| crystal | theory | remark | height of the Au atom above the outermost atomic plane (q = +1) [angstrom] | q_Bader(Au), charge state +1 [e] | net spin magnetic moment (q = -1) [Bohr magnetons] | separation between the Au atom and its closest neighbour, Bi, for q = -1 [angstrom] | height of the Au atom above the outermost atomic plane (q = -1) [angstrom] | q_Bader(Au), charge state -1 [e] |
|---|---|---|---|---|---|---|---|---|
| Au adatom on free-standing monolayer BiOCl | HSE06 | the same atoms are lower as another defect; such sites, shapes and spins missed their lab check | 0.87 | 0.29 | 0.0 | 2.61 | 2.68 | -0.26 |